DFT results

Compound; Symmetry; Functional; Result
GaNiMgSr; #160; DFT (r2SCAN); "mean Bader charge (Sr) 1.29 e; mean Bader charge (Mg) 1.11 e; mean Bader charge (Ni) -1.39 e; mean Bader charge (Ga) -1.01 e"
GaRhRuNb; #119; DFT (r2SCAN); "mean Bader charge (Nb) 1.37 e; mean Bader charge (Ru) -0.79 e; mean Bader charge (Rh) -0.87 e; mean Bader charge (Ga) 0.28 e"